Calculated properties

TiPt2Zn2 (C2/m), (001) surface, 4.4 Å film by HSE06 hybrid DFT → theoretical Eg 0.0 eV
In3AlN3P (Cm), (010) surface, 10.7 Å film by HSE06 hybrid DFT → theoretical Eg 0.9 eV